Simulation summary

| formula | space group | case | method | remark | result |
|---|---|---|---|---|---|
| NbAgSi₂ | P4/nmm | - | HSE06 | - | lowest ω_opt(Γ) (< 0 if imaginary) 15.19 cm^-1 |
| NaLiAgF₆ | P3̄1c | - | SevenNet-l3i5 (machine-learned potential) | - | lowest ω_opt(Γ) (< 0 if imaginary) 47.07 cm^-1 |
| Ag2HgSiS4 | Pmn21 | - | MACE-MPA-0 (machine-learned potential) | - | lowest ω_opt(Γ) (< 0 if imaginary) 23.07 cm^-1 |
| TaMo3Pt2Co2 | Fmm2 | - | PET-OMat-S (machine-learned potential) | - | lowest ω_opt(Γ) (< 0 if imaginary) 92.34 cm^-1 |
| HfTi₂N | Cmmm | - | SevenNet-l3i5 (machine-learned potential) | - | lowest ω_opt(Γ) (< 0 if imaginary) 95.05 cm^-1 |
| Hf4ZrRh | P4/mmm | - | PBEsol | - | lowest ω_opt(Γ) (< 0 if imaginary) 52.85 cm^-1; reflectivity at 589 nm 54.72 %; index of refraction n for 589 nm light 3.216; extinction coefficient at 589 nm 3.261; index of refraction n for 193 nm light 1.326; extinction coefficient at 193 nm 2.340 |
| Co₅NiCu | I4mm | - | EAM (force field) | - | lowest ω_opt(Γ) (< 0 if imaginary) 85.96 cm^-1 |
| Ti₅Al₃ | Cmmm | - | EAM (force field) | - | lowest ω_opt(Γ) (< 0 if imaginary) 92.04 cm^-1 |
| Ti₃Ni₅Al₄ | Pmm2 | - | MACE-MPA-0 (machine-learned potential) | doubtful: it relaxed to a cell whose proportions differ from the given one's by over 8% | lowest ω_opt(Γ) (< 0 if imaginary) 49.18 cm^-1 |
| Hf2SnS5Se | P3m1 | - | PET-OMat-S+D3(BJ) (machine-learned potential) | - | lowest ω_opt(Γ) (< 0 if imaginary) 22.10 cm^-1 |
| Nb3W2 | I4/mmm | - | HSE06 | - | lowest ω_opt(Γ) (< 0 if imaginary) 76.89 cm^-1 |
| TiAgCu₂ | Pmm2 | - | SevenNet-0 (machine-learned potential) | - | lowest ω_opt(Γ) (< 0 if imaginary) 59.04 cm^-1 |
| Sn₂TeO₅ | P4̄2₁c | - | PBEsol | - | lowest ω_opt(Γ) (< 0 if imaginary) 29.22 cm^-1 |
| YAuSi | P63/mmc | - | PET-OMat-S (machine-learned potential) | - | lowest ω_opt(Γ) (< 0 if imaginary) -73.06 cm^-1 |
| Hf₅Au | C2/m | - | PBEsol | - | lowest ω_opt(Γ) (< 0 if imaginary) 33.24 cm^-1 |
| MoCo5 | Cmmm | - | SevenNet-0 (machine-learned potential) | - | lowest ω_opt(Γ) (< 0 if imaginary) 143.7 cm^-1 |
| In₂Ga₂S₃Te | Pm | - | PET-OMat-S (machine-learned potential) | doubtful: it relaxed to a cell whose proportions differ from the given one's by over 8% | lowest ω_opt(Γ) (< 0 if imaginary) 46.01 cm^-1 |
| BaCu2S2 | I4/mmm | -1.5% uniaxial strain along [110] | PBEsol | - | lowest ω_opt(Γ) (< 0 if imaginary) 69.92 cm^-1 |
| Y₄AuCd | P4/mmm | - | MACE-MPA-0 (machine-learned potential) | - | lowest ω_opt(Γ) (< 0 if imaginary) 46.08 cm^-1 |
| antiperovskite Lu₃AlC | - | - | r2SCAN | - | lowest ω_opt(Γ) (< 0 if imaginary) 91.22 cm^-1 |
| AgBGeO₄ | I4̄ | - | MACE-MPA-0+D3(BJ) (machine-learned potential) | - | lowest ω_opt(Γ) (< 0 if imaginary) 85.01 cm^-1 |
| CCl3F3Si | C2/m | - | rVV10 | - | lowest ω_opt(Γ) (< 0 if imaginary) 21.86 cm^-1 |
| SrPb₅Se₆ | C2/m | - | PET-OMat-S (machine-learned potential) | - | lowest ω_opt(Γ) (< 0 if imaginary) 38.92 cm^-1 |
| FeCo2Al | P4/mmm | - | MACE-MPA-0 (machine-learned potential) | - | lowest ω_opt(Γ) (< 0 if imaginary) 154.7 cm^-1 |
| NdSb₂O₄Cl | P4/mmm | - | MACE-MPA-0 (machine-learned potential) | - | lowest ω_opt(Γ) (< 0 if imaginary) 33.57 cm^-1 |
| Ba₂ZrS₂Te₂ | I4/mmm | - | SevenNet-0 (machine-learned potential) | - | lowest ω_opt(Γ) (< 0 if imaginary) 36.00 cm^-1 |
| Ta₂Mo₅Co | Pmmm | - | PBEsol | - | lowest ω_opt(Γ) (< 0 if imaginary) 92.08 cm^-1 |
| GaAl2BAs4 | Imm2 | - | PET-OMat-S (machine-learned potential) | - | lowest ω_opt(Γ) (< 0 if imaginary) -91.34 cm^-1 |
| ordered Cs₁.₅Rb₀.₅O | P4̄m2 | - | PBEsol | - | lowest ω_opt(Γ) (< 0 if imaginary) -26.39 cm^-1; orientationally averaged electronic relative permittivity εr,∞ 4.308; direction-averaged n(0) 2.076 |
| LiPO₂ | P2₁/m | - | MACE-MPA-0+D3(BJ) (machine-learned potential) | - | lowest ω_opt(Γ) (< 0 if imaginary) 90.11 cm^-1 |
| Li2Ga2Se3Te | C2 | - | r2SCAN | - | lowest ω_opt(Γ) (< 0 if imaginary) 66.85 cm^-1 |
| BeMg2SSe2 | Imm2 | - | PET-OMAD-S (machine-learned potential) | - | lowest ω_opt(Γ) (< 0 if imaginary) 58.13 cm^-1 |